Calculations on CrMn2Ni (Fm-3m) with LDA (remark: doubtful) yield a volume of 11 Å³ per atom.

With r2SCAN+SOC, we obtain for Ca2Zn2In (Immm) a volume of 24 Å³ per atom.

Calculations on Sn2Si3C4Ge (R3m) (at 1.5 GPa) with PET-OMAD-S (machine-learned potential) yield a lowest optical phonon at the zone centre (negative if imaginary) of 64.71 cm⁻¹.

Calculations on AgCr2BiBr8 (I422) with EV93 (remark: not the ground state; doubtful) yield a hole mass (harmonic mean over directions) of 4.477 m_e.